Relaxed structures from a DFT study of the reaction O-H* + WCl5 → O-WCl4* + HCl (first ligand exchange) on hydroxylated monoclinic HfO2(-111), with 2.3 terminal OH and 2.3 bridging OH per nm²

They can include metastable forms and reference structures, such as a clean host or a free molecule. Learned potentials proposed many of the starting structures, and made any amorphous part.

A slab (Cl5H12Hf36O78W, net moment 1 μB), relaxed in r2SCAN+rVV10 with the first 45 atoms held:
132
Lattice="11.8704 0 0 -4.9449 11.0328 0 0 0 27.5" pbc="T T F"
H 5.751 0.775 6.004
H 0.148 4.439 6
H 6.411 8.122 6.001
O 6.536 0.742 6.556
O 0.933 4.409 6.553
O 7.196 8.091 6.554
H 7.313 2.317 6.789
H 1.708 5.995 6.787
H -3.897 9.674 6.787
O 7.827 3.063 7.194
O 2.221 6.74 7.193
O -3.384 10.418 7.194
O 10.59 0.437 7.717
O 4.985 4.115 7.717
O -0.62 7.793 7.717
O 4.18 0.523 7.891
O -1.425 4.201 7.891
O 4.84 7.878 7.891
O 1.743 1.992 8.309
Hf 9.5 2.307 8.263
O 8.008 5.67 8.308
Hf 3.895 5.984 8.263
O 2.403 9.348 8.307
Hf -1.71 9.662 8.263
Hf 6.26 0.164 8.485
O 8.253 0.694 8.528
Hf 3.756 2.563 8.468
Hf 0.655 3.841 8.484
O 2.648 4.372 8.528
Hf -1.849 6.241 8.467
Hf 6.92 7.519 8.484
O -2.957 8.05 8.527
Hf 4.416 9.918 8.467
Hf 0.508 0.409 8.787
Hf 6.774 4.087 8.787
Hf 1.168 7.764 8.787
O 5.817 2.115 9.188
O 0.213 5.793 9.187
O 6.478 9.47 9.187
O -0.555 2.245 9.378
O 5.71 5.923 9.378
O 0.105 9.6 9.378
O 8.502 3.201 9.728
O 2.897 6.879 9.728
O -2.708 10.556 9.728
O 3.696 2.767 10.431
O -1.906 6.438 10.433
O 4.36 10.107 10.436
O 6.609 0.14 10.788
O 1.008 3.827 10.784
O 7.273 7.517 10.809
O 0.208 0.29 10.94
O 6.465 3.982 10.939
O 0.861 7.657 10.94
Hf 5.493 1.98 11.292
Hf -0.108 5.651 11.294
Hf 6.144 9.336 11.297
Hf -0.267 2.275 11.54
O 4.223 0.413 11.608
O -1.378 4.084 11.616
Hf 5.991 5.962 11.587
O 4.886 7.769 11.633
Hf 0.386 9.633 11.577
O 9.628 1.668 11.658
Hf 8.511 3.473 11.739
O 4.025 5.367 11.688
O -1.598 9.035 11.676
Hf -2.683 10.863 11.745
Hf 2.904 7.178 11.752
Hf 8.353 0.119 11.984
Hf 2.758 3.803 11.978
Hf -2.838 7.461 11.977
O 1.773 1.795 12.34
O 8.044 5.453 12.332
O 2.422 9.15 12.354
O 7.228 1.948 12.487
O 1.637 5.641 12.492
O -3.968 9.319 12.551
O 4.551 3.006 12.837
O -1.057 6.674 12.841
O 5.218 10.353 12.851
O -0.284 2.515 13.568
O 6.014 6.224 13.636
O 0.341 9.874 13.609
O 8.8 3.482 13.895
O 3.212 7.206 13.948
O -2.384 10.9 13.931
O 8.023 0.007 14.059
O 2.408 3.663 14.054
O -3.206 7.306 14.065
Hf 7.763 5.308 14.436
Hf 1.475 1.695 14.492
Hf 2.096 9.045 14.498
O 0.007 5.045 14.734
Hf -3.61 9.285 14.694
O 5.579 1.382 14.769
Hf 7.58 1.908 14.831
Hf 4.495 3.232 14.798
Hf 1.989 5.595 14.81
Hf -1.114 6.865 14.806
O 6.283 8.724 14.824
Hf 5.156 10.583 14.811
O 0.266 0.081 14.982
Hf -1.255 3.451 15.033
O 6.522 3.769 15.007
O 0.893 7.434 14.992
Hf 4.946 7.185 15.12
Hf -0.621 10.851 15.149
O 4.08 5.218 15.336
O 9.669 1.558 15.412
O -1.638 8.858 15.357
O -2.331 5.284 15.49
O 3.911 9.079 15.491
O 3.242 1.735 15.567
O 0.426 2.701 16.095
O 1.117 10.038 16.082
O 6.924 6.38 16.174
H 0.943 3.445 16.503
H 1.612 10.757 16.549
O 7.309 1.323 16.746
O 1.734 5.005 16.726
H 8.059 1.339 17.346
H 2.496 5.042 17.312
O -1.354 10.793 17.288
Cl -4.041 9.032 17.355
H 3.034 0.512 17.525
H -1.81 9.979 17.559
Cl 4.699 7.218 17.697
W 7.153 6.621 17.961
Cl -2.488 6.262 18.304
Cl 6.62 4.473 18.52
Cl 6.781 7.517 20.04

A slab (Cl5H12Hf36O78W, net moment 1 μB), relaxed in r2SCAN+rVV10 with the first 45 atoms held:
132
Lattice="11.8704 0 0 -4.9449 11.0328 0 0 0 27.5" pbc="T T F"
H 5.751 0.775 6.004
H 0.148 4.439 6
H 6.411 8.122 6.001
O 6.536 0.742 6.556
O 0.933 4.409 6.553
O 7.196 8.091 6.554
H 7.313 2.317 6.789
H 1.708 5.995 6.787
H -3.897 9.674 6.787
O 7.827 3.063 7.194
O 2.221 6.74 7.193
O -3.384 10.418 7.194
O 10.59 0.437 7.717
O 4.985 4.115 7.717
O -0.62 7.793 7.717
O 4.18 0.523 7.891
O -1.425 4.201 7.891
O 4.84 7.878 7.891
O 1.743 1.992 8.309
Hf 9.5 2.307 8.263
O 8.008 5.67 8.308
Hf 3.895 5.984 8.263
O 2.403 9.348 8.307
Hf -1.71 9.662 8.263
Hf 6.26 0.164 8.485
O 8.253 0.694 8.528
Hf 3.756 2.563 8.468
Hf 0.655 3.841 8.484
O 2.648 4.372 8.528
Hf -1.849 6.241 8.467
Hf 6.92 7.519 8.484
O -2.957 8.05 8.527
Hf 4.416 9.918 8.467
Hf 0.508 0.409 8.787
Hf 6.774 4.087 8.787
Hf 1.168 7.764 8.787
O 5.817 2.115 9.188
O 0.213 5.793 9.187
O 6.478 9.47 9.187
O -0.555 2.245 9.378
O 5.71 5.923 9.378
O 0.105 9.6 9.378
O 8.502 3.201 9.728
O 2.897 6.879 9.728
O -2.708 10.556 9.728
O 3.701 2.785 10.433
O -1.901 6.45 10.434
O 4.366 10.119 10.434
O 6.61 0.146 10.787
O 1.017 3.834 10.79
O 7.279 7.519 10.8
O 0.206 0.292 10.944
O 6.467 3.985 10.946
O 0.859 7.653 10.938
Hf 5.484 1.993 11.309
Hf -0.105 5.651 11.293
Hf 6.15 9.332 11.29
Hf -0.261 2.285 11.547
Hf 0.385 9.636 11.546
O 4.217 0.413 11.586
O -1.379 4.087 11.587
Hf 5.992 5.97 11.586
O 4.879 7.77 11.591
O 9.64 1.662 11.683
Hf 8.518 3.477 11.739
O 4.034 5.371 11.718
O -1.601 9.038 11.68
Hf -2.693 10.866 11.742
Hf 2.906 7.18 11.755
Hf 8.354 0.112 11.974
Hf 2.772 3.797 12.003
Hf -2.841 7.467 11.981
O 1.768 1.8 12.339
O 8.049 5.461 12.327
O 2.41 9.155 12.343
O 7.243 1.947 12.484
O 1.64 5.638 12.51
O -3.984 9.314 12.556
O -1.063 6.669 12.847
O 4.529 2.977 12.863
O 5.205 10.29 12.869
O -0.271 2.578 13.571
O 6.066 6.347 13.623
O 0.348 9.898 13.578
O 8.845 3.51 13.893
O 3.211 7.255 13.936
O -2.389 10.896 13.895
O 8.019 0.001 14.048
O 2.409 3.646 14.092
O -3.196 7.338 14.086
Hf 7.776 5.32 14.425
Hf 1.484 1.708 14.493
Hf 2.104 9.058 14.498
O 5.59 1.376 14.741
Hf -3.586 9.32 14.706
Hf 7.586 1.913 14.79
O 6.525 3.752 14.824
O 0.004 5.068 14.769
Hf 1.997 5.614 14.8
Hf -1.109 6.884 14.81
Hf 5.149 10.596 14.814
O 0.231 0.122 14.9
Hf 4.489 3.221 14.873
O 0.898 7.456 14.987
Hf -1.247 3.474 15.056
Hf 4.951 7.19 15.127
O 6.351 8.747 15.083
Hf -0.601 10.844 15.068
O 4.08 5.266 15.213
O 9.674 1.557 15.395
O -1.619 8.892 15.387
O -2.337 5.34 15.515
O 3.908 9.084 15.502
O 3.25 1.638 15.574
O 0.43 2.694 16.107
O 1.057 10.056 16.098
O 6.694 6.036 16.199
H 0.961 3.43 16.513
H 1.585 10.805 16.505
O 7.297 1.236 16.677
O 1.796 4.988 16.706
O -3.534 9.88 16.919
H -4.274 10.428 17.205
H 8.002 1.31 17.325
H 2.571 4.962 17.278
H -3.487 9.113 17.533
Cl 5.067 3.7 17.577
Cl 4.673 7.182 17.725
W 6.601 5.56 17.949
Cl 8.309 4.023 18.081
Cl 8.17 7.256 18.526
Cl 5.929 5.501 20.137

A slab (Cl5H12Hf36O78W, net moment 1 μB), relaxed in r2SCAN+rVV10 with the first 45 atoms held:
132
Lattice="11.8704 0 0 -4.9449 11.0328 0 0 0 27.5" pbc="T T F"
H 5.751 0.775 6.004
H 0.148 4.439 6
H 6.411 8.122 6.001
O 6.536 0.742 6.556
O 0.933 4.409 6.553
O 7.196 8.091 6.554
H 7.313 2.317 6.789
H 1.708 5.995 6.787
H -3.897 9.674 6.787
O 7.827 3.063 7.194
O 2.221 6.74 7.193
O -3.384 10.418 7.194
O 10.59 0.437 7.717
O 4.985 4.115 7.717
O -0.62 7.793 7.717
O 4.18 0.523 7.891
O -1.425 4.201 7.891
O 4.84 7.878 7.891
O 1.743 1.992 8.309
Hf 9.5 2.307 8.263
O 8.008 5.67 8.308
Hf 3.895 5.984 8.263
O 2.403 9.348 8.307
Hf -1.71 9.662 8.263
Hf 6.26 0.164 8.485
O 8.253 0.694 8.528
Hf 3.756 2.563 8.468
Hf 0.655 3.841 8.484
O 2.648 4.372 8.528
Hf -1.849 6.241 8.467
Hf 6.92 7.519 8.484
O -2.957 8.05 8.527
Hf 4.416 9.918 8.467
Hf 0.508 0.409 8.787
Hf 6.774 4.087 8.787
Hf 1.168 7.764 8.787
O 5.817 2.116 9.188
O 0.213 5.793 9.187
O 6.478 9.47 9.187
O -0.556 2.245 9.378
O 5.71 5.923 9.378
O 0.104 9.6 9.378
O 8.502 3.201 9.728
O 2.897 6.879 9.728
O -2.708 10.556 9.728
O 3.697 2.765 10.427
O -1.908 6.451 10.439
O 4.362 10.118 10.436
O 6.609 0.139 10.787
O 1.005 3.824 10.781
O 7.286 7.513 10.805
O 0.21 0.29 10.944
O 6.473 3.984 10.936
O 0.86 7.663 10.944
Hf 5.495 1.978 11.288
Hf -0.116 5.654 11.3
Hf 6.148 9.333 11.294
Hf -0.268 2.273 11.54
Hf 5.999 5.963 11.546
O 4.219 0.417 11.607
O -1.381 4.081 11.605
O 4.885 7.773 11.605
Hf 0.388 9.638 11.587
O 9.628 1.667 11.667
Hf 8.513 3.482 11.75
O 4.026 5.372 11.678
O -1.591 9.033 11.709
Hf -2.684 10.858 11.749
Hf 2.9 7.183 11.751
Hf 8.355 0.115 11.985
Hf 2.756 3.812 11.963
Hf -2.826 7.449 12.012
O 1.779 1.794 12.347
O 8.035 5.465 12.364
O 2.421 9.154 12.363
O 7.231 1.939 12.486
O 1.63 5.643 12.486
O -3.974 9.308 12.546
O 4.557 3.026 12.819
O -1.068 6.633 12.868
O 5.209 10.338 12.859
O -0.281 2.516 13.566
O 6.002 6.264 13.584
O 0.372 9.937 13.612
O 8.807 3.469 13.89
O 3.207 7.204 13.916
O 2.421 3.698 14.037
O -2.38 10.892 13.954
O -3.148 7.332 14.137
O 3.092 11.024 14.083
Hf 1.478 1.705 14.497
Hf 7.743 5.333 14.494
Hf 2.091 9.041 14.51
O 5.606 1.437 14.735
O -0.001 5.019 14.738
Hf -3.652 9.32 14.708
Hf 7.601 1.922 14.813
Hf 4.503 3.282 14.772
Hf 1.994 5.606 14.805
O 6.28 8.768 14.821
Hf 5.136 10.571 14.822
Hf -1.097 6.744 14.878
O 0.243 0.099 14.969
Hf -1.266 3.406 15.05
O 6.521 3.773 14.964
Hf 4.994 7.156 15.046
O 0.895 7.423 14.98
Hf -0.584 10.973 15.14
O -1.466 8.919 15.305
O 9.674 1.546 15.425
O 4.058 5.273 15.399
O 3.279 1.792 15.49
O 9.505 5.203 15.538
O 3.919 9.014 15.557
O 0.436 2.693 16.085
O 6.664 6.321 16.069
O 1.118 10.084 16.076
H -1.354 8.78 16.268
H 0.943 3.444 16.502
H 1.617 10.773 16.576
O 7.307 1.395 16.74
O 1.702 4.977 16.705
O -3.639 8.876 16.761
H 7.015 6.488 16.957
H 2.428 4.971 17.334
H 8.047 1.4 17.353
Cl -1.28 7.183 17.626
Cl -1.586 10.805 17.621
W -3.079 8.859 18.449
Cl 7.515 7.057 19.127
Cl -4.587 10.386 19.23
Cl -1.722 8.948 20.295

A slab (Cl4H11Hf36O78W, net moment 1 μB), relaxed in r2SCAN+rVV10 with the first 45 atoms held:
130
Lattice="11.8704 0 0 -4.9449 11.0328 0 0 0 27.5" pbc="T T F"
H 5.751 0.775 6.004
H 0.148 4.439 6
H 6.411 8.122 6.001
O 6.536 0.742 6.556
O 0.933 4.409 6.553
O 7.196 8.091 6.554
H 7.313 2.317 6.789
H 1.708 5.995 6.787
H -3.897 9.674 6.787
O 7.827 3.063 7.194
O 2.221 6.74 7.193
O -3.384 10.418 7.194
O 10.59 0.437 7.717
O 4.985 4.115 7.717
O -0.62 7.793 7.717
O 4.18 0.523 7.891
O -1.425 4.201 7.891
O 4.84 7.878 7.891
O 1.743 1.992 8.309
Hf 9.5 2.307 8.263
O 8.008 5.67 8.308
Hf 3.895 5.984 8.263
O 2.403 9.348 8.307
Hf -1.71 9.662 8.263
Hf 6.26 0.164 8.485
O 8.253 0.694 8.528
Hf 3.756 2.563 8.468
Hf 0.655 3.841 8.484
O 2.648 4.372 8.528
Hf -1.849 6.241 8.467
Hf 6.92 7.519 8.484
O -2.957 8.05 8.527
Hf 4.416 9.918 8.467
Hf 0.508 0.409 8.787
Hf 6.774 4.087 8.787
Hf 1.168 7.764 8.787
O 5.817 2.115 9.188
O 0.213 5.793 9.187
O 6.478 9.47 9.187
O -0.555 2.245 9.378
O 5.71 5.923 9.378
O 0.105 9.6 9.378
O 8.502 3.201 9.728
O 2.897 6.879 9.728
O -2.708 10.556 9.728
O 3.714 2.78 10.432
O -1.894 6.48 10.432
O 4.369 10.143 10.427
O 6.616 0.164 10.809
O 1.016 3.823 10.788
O 7.293 7.534 10.788
O 6.47 3.979 10.947
O 0.854 7.662 10.946
O 0.205 0.296 10.96
Hf 5.5 1.986 11.293
Hf -0.11 5.658 11.296
Hf 6.154 9.33 11.273
O -1.392 4.091 11.518
Hf 5.999 5.978 11.531
O 4.871 7.76 11.516
O 4.22 0.417 11.568
Hf -0.28 2.293 11.593
Hf 0.381 9.65 11.597
O 9.626 1.666 11.716
Hf 8.525 3.514 11.734
O 4.044 5.347 11.722
Hf 2.903 7.168 11.747
O -1.582 9.048 11.726
Hf -2.685 10.875 11.761
Hf 8.358 0.108 11.991
Hf 2.752 3.797 11.973
Hf -2.823 7.47 11.994
O 8.038 5.506 12.318
O 2.406 9.148 12.331
O 1.773 1.805 12.355
O 1.628 5.628 12.491
O 7.24 1.964 12.552
O -3.974 9.319 12.552
O 5.137 10.196 12.844
O 4.527 2.908 12.863
O -1.073 6.62 12.871
O 6.059 6.415 13.544
O -0.273 2.68 13.592
O 0.372 9.995 13.658
O 8.892 3.581 13.819
O 3.244 7.186 13.889
O -2.3 10.893 13.962
O 2.434 3.705 14.055
O -3.121 7.42 14.113
O 3.057 11.015 14.083
Hf 7.77 5.4 14.446
Hf 1.444 1.75 14.481
Hf 2.158 9.025 14.457
O 0.195 0.14 14.579
Hf 7.7 2.031 14.724
O 6.507 3.834 14.692
Hf -3.627 9.392 14.685
Hf 4.514 3.278 14.799
Hf 1.977 5.599 14.801
Hf 5.144 10.53 14.777
O -0.028 5.062 14.867
Hf -1.073 6.838 14.872
O 0.915 7.44 14.851
Hf 5.023 7.142 15.06
O 6.369 8.77 15.062
O 9.724 1.439 15.174
O 5.743 1.498 15.15
Hf -1.372 3.461 15.192
Hf -0.536 10.978 15.235
O 4.093 5.265 15.384
O 3.28 1.759 15.491
O -2.371 5.386 15.546
O 3.933 8.957 15.543
O -1.713 8.951 15.693
O 1.201 9.955 16.039
O 0.394 2.66 16.116
O 6.64 6.207 16.083
O 8.561 3.048 16.417
H 0.917 3.375 16.554
O 1.784 4.986 16.719
H 7.204 6.702 16.712
H 8.13 3.78 16.873
H 1.267 9.771 16.979
Cl -3.853 10.395 17.218
H 2.57 4.953 17.27
O 8.453 7.511 17.473
Cl -0.37 7.177 17.64
W -2.191 8.671 17.685
Cl -0.783 10.889 17.813
Cl -2.151 8.882 19.972

A slab (Cl4H11Hf36O78W, net moment 1 μB), relaxed in r2SCAN+rVV10 with the first 45 atoms held:
130
Lattice="11.8704 0 0 -4.9449 11.0328 0 0 0 27.5" pbc="T T F"
H 5.751 0.775 6.004
H 0.148 4.439 6
H 6.411 8.122 6.001
O 6.536 0.742 6.556
O 0.933 4.409 6.553
O 7.196 8.091 6.554
H 7.313 2.317 6.789
H 1.708 5.995 6.787
H -3.897 9.674 6.787
O 7.827 3.063 7.194
O 2.221 6.74 7.193
O -3.384 10.418 7.194
O 10.59 0.437 7.717
O 4.985 4.115 7.717
O -0.62 7.793 7.717
O 4.18 0.523 7.891
O -1.425 4.201 7.891
O 4.84 7.878 7.891
O 1.743 1.992 8.309
Hf 9.5 2.307 8.263
O 8.008 5.67 8.308
Hf 3.895 5.984 8.263
O 2.403 9.348 8.307
Hf -1.71 9.662 8.263
Hf 6.26 0.164 8.485
O 8.253 0.694 8.528
Hf 3.756 2.563 8.468
Hf 0.655 3.841 8.484
O 2.648 4.372 8.528
Hf -1.849 6.241 8.467
Hf 6.92 7.519 8.484
O -2.957 8.05 8.527
Hf 4.416 9.918 8.467
Hf 0.508 0.409 8.787
Hf 6.774 4.087 8.787
Hf 1.168 7.764 8.787
O 5.817 2.115 9.188
O 0.213 5.793 9.187
O 6.478 9.47 9.187
O -0.555 2.245 9.378
O 5.71 5.923 9.378
O 0.105 9.6 9.378
O 8.502 3.201 9.728
O 2.897 6.879 9.728
O -2.708 10.556 9.728
O 3.714 2.792 10.433
O -1.889 6.482 10.432
O 4.371 10.148 10.426
O 6.617 0.168 10.806
O 1.019 3.822 10.79
O 7.295 7.534 10.786
O 6.469 3.98 10.947
O 0.852 7.662 10.947
O 0.207 0.298 10.961
Hf 5.498 1.989 11.29
Hf -0.105 5.654 11.294
Hf 6.153 9.33 11.271
O -1.391 4.087 11.507
Hf 5.998 5.981 11.534
O 4.868 7.761 11.504
O 4.217 0.416 11.553
Hf -0.279 2.296 11.596
Hf 0.383 9.653 11.597
O 9.631 1.666 11.723
Hf 8.525 3.514 11.733
O 4.046 5.35 11.735
Hf 2.9 7.172 11.747
O -1.577 9.042 11.739
Hf -2.683 10.874 11.757
Hf 8.357 0.11 11.988
Hf 2.75 3.803 11.988
Hf -2.823 7.463 11.992
O 8.039 5.504 12.314
O 2.406 9.155 12.324
O 1.775 1.807 12.351
O 7.242 1.967 12.549
O 1.628 5.63 12.487
O -3.971 9.316 12.546
O 5.133 10.188 12.841
O 4.516 2.897 12.864
O -1.081 6.58 12.881
O 6.082 6.454 13.538
O -0.257 2.709 13.602
O 0.38 10.022 13.653
O 8.908 3.585 13.816
O 3.245 7.21 13.889
O -2.293 10.902 13.954
O 2.418 3.705 14.084
O -3.112 7.426 14.109
O 3.062 11.021 14.08
Hf 7.77 5.405 14.441
O 0.198 0.141 14.542
Hf 1.466 1.743 14.467
Hf 2.164 9.037 14.454
Hf 7.707 2.033 14.721
O 6.521 3.83 14.668
Hf -3.628 9.395 14.669
Hf 4.524 3.274 14.797
Hf 2.012 5.635 14.82
O 0.895 7.461 14.789
Hf 5.15 10.535 14.773
Hf -1.068 6.844 14.87
O 0.002 5.072 14.99
Hf 5.026 7.144 15.064
O 6.379 8.779 15.08
O 9.729 1.443 15.175
O 5.757 1.496 15.166
Hf -1.371 3.47 15.19
Hf -0.529 10.981 15.238
O 4.147 5.244 15.267
O 3.28 1.753 15.5
O -2.372 5.388 15.541
O 3.941 8.97 15.538
O -1.726 8.967 15.701
O 1.194 9.942 16.043
O 0.373 2.576 16.129
O 6.642 6.201 16.079
O 8.568 3.054 16.416
H 7.2 6.698 16.712
H 0.903 3.071 16.766
O 2.093 5.535 16.792
H 8.132 3.786 16.865
H 1.278 9.769 16.983
Cl -3.868 10.45 17.212
H 1.354 5.744 17.369
O 8.425 7.548 17.47
Cl -0.4 7.236 17.68
W -2.238 8.727 17.69
Cl -0.781 10.903 17.821
Cl -2.233 8.95 19.977

A slab (Cl4H11Hf36O78W, net moment 1 μB), relaxed in r2SCAN+rVV10 with the first 45 atoms held:
130
Lattice="11.8704 0 0 -4.9449 11.0328 0 0 0 27.5" pbc="T T F"
H 5.751 0.775 6.004
H 0.148 4.439 6
H 6.411 8.122 6.001
O 6.536 0.742 6.556
O 0.933 4.409 6.553
O 7.196 8.091 6.554
H 7.313 2.317 6.789
H 1.708 5.995 6.787
H -3.897 9.674 6.787
O 7.827 3.063 7.194
O 2.221 6.74 7.193
O -3.384 10.418 7.194
O 10.59 0.437 7.717
O 4.985 4.115 7.717
O -0.62 7.793 7.717
O 4.18 0.523 7.891
O -1.425 4.201 7.891
O 4.84 7.878 7.891
O 1.743 1.992 8.309
Hf 9.5 2.307 8.263
O 8.008 5.67 8.308
Hf 3.895 5.984 8.263
O 2.403 9.348 8.307
Hf -1.71 9.662 8.263
Hf 6.26 0.164 8.485
O 8.253 0.694 8.528
Hf 3.756 2.563 8.468
Hf 0.655 3.841 8.484
O 2.648 4.372 8.528
Hf -1.849 6.241 8.467
Hf 6.92 7.519 8.484
O -2.957 8.05 8.527
Hf 4.416 9.918 8.467
Hf 0.508 0.409 8.787
Hf 6.774 4.087 8.787
Hf 1.168 7.764 8.787
O 5.817 2.115 9.188
O 0.213 5.793 9.187
O 6.478 9.47 9.187
O -0.555 2.245 9.378
O 5.71 5.923 9.378
O 0.105 9.6 9.378
O 8.502 3.201 9.728
O 2.897 6.879 9.728
O -2.708 10.556 9.728
O 3.708 2.78 10.422
O -1.896 6.476 10.438
O 4.374 10.152 10.43
O 6.611 0.145 10.795
O 1.012 3.828 10.777
O 7.297 7.53 10.799
O 6.473 3.989 10.943
O 0.858 7.665 10.947
O 0.207 0.29 10.953
Hf 5.501 1.979 11.286
Hf -0.114 5.66 11.3
Hf 6.147 9.334 11.284
Hf -0.268 2.286 11.549
O -1.391 4.09 11.544
Hf 6.006 5.977 11.54
O 4.871 7.766 11.511
O 4.22 0.41 11.574
Hf 0.382 9.646 11.599
O 9.642 1.668 11.72
Hf 8.514 3.5 11.748
O 4.048 5.36 11.726
Hf 2.906 7.18 11.743
O -1.588 9.039 11.721
Hf -2.681 10.864 11.754
Hf 8.354 0.121 11.989
Hf 2.757 3.804 11.957
Hf -2.825 7.459 12.012
O 1.78 1.799 12.336
O 8.05 5.488 12.349
O 2.416 9.165 12.336
O 7.237 1.952 12.486
O 1.635 5.636 12.485
O -3.975 9.314 12.565
O 4.502 2.915 12.831
O -1.067 6.625 12.883
O 5.146 10.22 12.861
O 6.078 6.456 13.542
O -0.241 2.68 13.553
O 0.363 9.957 13.656
O 8.87 3.525 13.882
O 3.249 7.212 13.884
O 2.435 3.705 14.042
O -2.304 10.892 13.961
O 8.038 0.023 14.096
O -3.117 7.406 14.14
Hf 1.491 1.737 14.467
Hf 7.761 5.38 14.48
Hf 2.158 9.036 14.457
O 0.195 0.165 14.586
O 6.471 3.844 14.584
Hf -3.636 9.389 14.69
Hf 7.648 2.02 14.793
Hf 4.503 3.277 14.77
O 0.013 5.072 14.82
Hf 2.013 5.62 14.782
Hf 5.142 10.586 14.804
Hf -1.072 6.826 14.889
O 0.924 7.447 14.869
O 5.665 1.469 14.97
Hf -1.257 3.462 15.073
Hf 5.032 7.171 15.052
O 6.359 8.812 15.078
Hf -0.548 10.972 15.225
O 9.719 1.514 15.366
O 4.097 5.284 15.353
O 3.268 1.762 15.512
O -2.341 5.307 15.544
O 3.938 8.991 15.541
O -1.718 8.937 15.694
O 1.221 10.003 16.03
O 0.441 2.675 16.087
O 6.629 6.225 16.073
H 0.968 3.4 16.511
O 7.7 2.712 16.656
O 1.794 4.983 16.694
H 7.187 6.658 16.751
H 1.286 9.829 16.973
Cl -3.846 10.392 17.221
H 8.256 2.341 17.345
H 2.57 4.947 17.259
O 8.451 7.5 17.483
Cl -0.378 7.151 17.632
W -2.191 8.659 17.684
Cl -0.777 10.88 17.804
Cl -2.138 8.875 19.971

A slab (Cl4H11Hf36O78W, net moment 1 μB), relaxed in r2SCAN+rVV10 with the first 45 atoms held:
130
Lattice="11.8704 0 0 -4.9449 11.0328 0 0 0 27.5" pbc="T T F"
H 5.751 0.775 6.004
H 0.148 4.439 6
H 6.411 8.122 6.001
O 6.536 0.742 6.556
O 0.933 4.409 6.553
O 7.196 8.091 6.554
H 7.313 2.317 6.789
H 1.708 5.995 6.787
H -3.897 9.674 6.787
O 7.827 3.063 7.194
O 2.221 6.74 7.193
O -3.384 10.418 7.194
O 10.59 0.437 7.717
O 4.985 4.115 7.717
O -0.62 7.793 7.717
O 4.18 0.523 7.891
O -1.425 4.201 7.891
O 4.84 7.878 7.891
O 1.743 1.992 8.309
Hf 9.5 2.307 8.263
O 8.008 5.67 8.308
Hf 3.895 5.984 8.263
O 2.403 9.348 8.307
Hf -1.71 9.662 8.263
Hf 6.26 0.164 8.485
O 8.253 0.694 8.528
Hf 3.756 2.563 8.468
Hf 0.655 3.841 8.484
O 2.648 4.372 8.528
Hf -1.849 6.241 8.467
Hf 6.92 7.519 8.484
O -2.957 8.05 8.527
Hf 4.416 9.918 8.467
Hf 0.508 0.409 8.787
Hf 6.774 4.087 8.787
Hf 1.168 7.764 8.787
O 5.817 2.116 9.188
O 0.213 5.793 9.187
O 6.478 9.47 9.187
O -0.556 2.245 9.378
O 5.71 5.923 9.378
O 0.104 9.6 9.378
O 8.502 3.201 9.728
O 2.897 6.879 9.728
O -2.708 10.556 9.728
O 3.702 2.767 10.426
O -1.903 6.463 10.44
O 4.372 10.138 10.427
O 6.604 0.142 10.792
O 1.01 3.829 10.776
O 7.294 7.521 10.805
O 6.477 3.989 10.938
O 0.855 7.66 10.946
O 0.208 0.288 10.952
Hf 5.497 1.979 11.29
Hf -0.118 5.659 11.302
Hf 6.149 9.331 11.288
Hf -0.263 2.282 11.54
Hf 6.001 5.97 11.539
O 4.877 7.767 11.546
O 4.223 0.413 11.611
O -1.39 4.088 11.564
Hf 0.377 9.636 11.599
O 9.644 1.667 11.71
O 4.034 5.368 11.687
Hf 2.902 7.18 11.745
O -1.6 9.032 11.694
Hf 8.516 3.492 11.752
Hf -2.683 10.858 11.754
Hf 8.355 0.117 11.973
Hf 2.76 3.812 11.958
Hf -2.826 7.453 12.018
O 1.789 1.797 12.335
O 2.413 9.164 12.338
O 8.041 5.473 12.366
O 7.236 1.951 12.482
O 1.632 5.635 12.487
O -3.975 9.309 12.565
O 4.55 3.006 12.824
O -1.069 6.633 12.888
O 5.153 10.239 12.854
O -0.237 2.664 13.539
O 6.04 6.355 13.562
O 0.313 9.856 13.649
O 8.824 3.503 13.905
O 3.238 7.198 13.888
O 2.434 3.698 14.038
O -2.323 10.882 13.963
O 8.04 0.006 14.067
O -3.135 7.39 14.146
Hf 1.492 1.73 14.468
Hf 7.746 5.358 14.497
Hf 2.132 9.031 14.464
O 0.183 0.165 14.593
Hf -3.646 9.379 14.698
O 5.607 1.418 14.761
Hf 7.611 1.934 14.808
Hf 4.501 3.261 14.779
O 0.004 5.071 14.803
Hf 2.007 5.614 14.789
Hf 5.134 10.589 14.799
O 6.515 3.784 14.9
Hf -1.082 6.824 14.901
O 0.918 7.44 14.902
Hf -1.25 3.457 15.04
O 6.336 8.801 15.017
Hf 5.015 7.162 15.055
Hf -0.559 10.943 15.206
O 9.699 1.556 15.387
O 4.085 5.276 15.37
O 3.271 1.765 15.514
O 3.934 9 15.528
O -2.358 5.284 15.556
O -1.713 8.916 15.68
O 1.23 10.052 16.017
O 0.433 2.676 16.072
O 6.629 6.262 16.083
H 0.959 3.404 16.5
H 1.688 10.68 16.607
O 7.351 1.484 16.746
O 1.772 4.951 16.691
H 7.192 6.725 16.74
Cl -3.879 10.367 17.2
H 2.537 4.921 17.27
H 8.096 1.511 17.35
O 8.451 7.524 17.472
Cl -0.402 7.104 17.629
W -2.165 8.659 17.686
Cl -0.83 10.876 17.777
Cl -2.109 8.859 19.972
